AlMn2O6 in #162 by optPBE-vdW => calculated band gap 0.0 eV
Ag2Au5Pd2 in #12, (001) facet, 8.1-Å-thick slab by HSE06 hybrid DFT => calculated band gap 0.0 eV
Ga2SeS in #160, 2D sheet, 2L by DFT-LDA (remark: doubtful) => electron affinity 3.9 eV
SrYF5 in C2/c, Ti substituting for Y, 1 in 4 by DFT (PBEsol) (remark: doubtful: two programs disagree under PBEsol) => substitution energy 3.8 eV
Pd3Cs2S4 in #69 by PET-OMat-S (machine-learned potential) => formation energy -0.8 eV/atom
Ni7Nb2 in #12 by r2SCAN+rVV10 => density of states within about 0.4 eV of the Fermi level 0.846 states/eV per atom
Al2CoRu in #65 by SG4 => density of states within about 0.4 eV of the Fermi level 0.623 states/eV per atom, shear modulus (Hill average) 119.7 GPa, Young's modulus (Hill average) 300.1 GPa, elastic constant C11 325.6 GPa, elastic constant C12 132.4 GPa, elastic constant C13 143.2 GPa
Hf4Se7Te in P3m1, Cl substituting for Se (site 2 of 7), 14.3% Cl by r2SCAN meta-GGA => density of states within about 0.4 eV of the Fermi level 0.250 states/eV per atom